Calculated properties

compound & system & theory & remark & result \\
\hline
a-HfO$_{2}$ with a surface OH coverage of 6.7 per nm² & reaction O-H* + ZnEt2 → O-ZnEt* + C2H6 (ZnEt2 = diethylzinc) at a full inhibitor layer of aniline (bound by aniline + OH* → C6H6N* + H2O; 4.2 per nm²), surface cell area 1.19 nm² & r²SCAN+rVV10 & one patch of a glass that a learned potential made & Bader charge of the reacting O atom at the transition state -1.30 e; Bader charge of the reacting H atom at the transition state 0.41 e; Bader charge of the reacting Zn atom at the transition state 0.91 e; Bader charge of the reacting C atom at the transition state -0.36 e \\
low-cristobalite SiO$_{2}$(101) carrying 4.9 single (non-geminal) silanols per nm² & reaction O-H* + MoCl5 → O-MoCl4* + HCl at a full inhibitor layer of (dimethylamino)trimethylsilane (bound by SiMe3(NMe2) + H* → SiC3H9* + C2H7N; 2.5 per nm²), surface cell area 1.63 nm² & r²SCAN+rVV10 & - & Bader charge of the reacting O atom at the transition state -1.39 e; Bader charge of the reacting H atom at the transition state 0.47 e; Bader charge of the reacting Mo atom at the transition state 2.19 e; Bader charge of the reacting Cl atom at the transition state -0.40 e \\